hydrogenated amorphous silicon carbon nitride (SiCN:H) with 39 at.% H (model composition Si36N22C28H54), reaction Si-H + NH3 → Si-NH2 + H2 of one molecule with one Si-H bond, at one 1.49 Å bond picked for a low transition state, with the attacked Si bonded to 1 H, 1 N and 2 C, and the leaving H to 1 Si, with the molecule beside it, before it reacts | r2SCAN+rVV10 (remark: the glass is a bond-switching model) | distance from the attacked Si to the leaving H: 1.50 Å | distance from the attacked Si to the molecule's N: 4.06 Å | distance from the molecule's N to the transferred H: 1.02 Å | distance from the leaving H to the transferred H: 2.29 Å
hydrogenated amorphous silicon-carbon alloy (a-SiC:H) with 42 at.% H (model composition Si40C44H60), reaction Si-H + NH3 → Si-NH2 + H2 of one molecule with one Si-H bond, at one 1.49 Å bond picked for a low transition state, with the attacked Si bonded to 1 H and 3 C, and the leaving H to 1 Si, at the transition state | r2SCAN+rVV10 (remark: the glass is a bond-switching model; the highest of 2 saddles) | distance from the attacked Si to the leaving H: 1.99 Å | distance from the attacked Si to the molecule's N: 1.89 Å | distance from the molecule's N to the transferred H: 1.02 Å | distance from the leaving H to the transferred H: 2.09 Å
hydrogenated amorphous silicon carbon nitride (SiCN:H) with 21 at.% H (model composition Si46N32C26H28), reaction Si-H + H2O → Si-OH + H2 of one molecule with one Si-H bond, at one 1.49 Å bond picked for a low transition state and for a low product, with the attacked Si bonded to 1 H and 3 N, and the leaving H to 1 Si, with the molecule beside it, before it reacts | r2SCAN+rVV10 (remark: the glass is a bond-switching model) | distance from the attacked Si to the leaving H: 1.49 Å | distance from the attacked Si to the molecule's O: 3.77 Å | distance from the molecule's O to the transferred H: 0.97 Å | distance from the leaving H to the transferred H: 2.80 Å
hydrogenated amorphous silicon nitride (SiN:H) with 20% H (modelled as Si44N62H26), reaction Si-H + H2 → Si-H + H2 of one molecule with one Si-H bond, at one 1.48 Å bond picked for a low transition state, with the attacked Si bonded to 1 H and 3 N, and the leaving H to 1 Si, with the molecule beside it, before it reacts | r2SCAN+rVV10 (remark: the glass is a bond-switching model) | distance from the attacked Si to the leaving H: 1.48 Å | distance from the attacked Si to the molecule's attacking H: 6.95 Å | distance from the molecule's attacking H to the transferred H: 0.75 Å | distance from the leaving H to the transferred H: 5.19 Å
amorphous H12Si108 (a-Si:H, 10 at.% H), reaction Si-H + H2 → Si-H + H2 of one molecule with one Si-H bond, at one 1.5 Å bond picked as typical, with the attacked Si bonded to H at 1.50, Si at 2.38, Si at 2.39 and Si at 2.41 Å, and the leaving H to 1 Si, with the molecule beside it, before it reacts | r2SCAN+rVV10 (remark: a learned potential made the glass) | distance from the attacked Si to the leaving H: 1.50 Å | distance from the attacked Si to the molecule's attacking H: 3.42 Å | distance from the molecule's attacking H to the transferred H: 0.75 Å | distance from the leaving H to the transferred H: 2.15 Å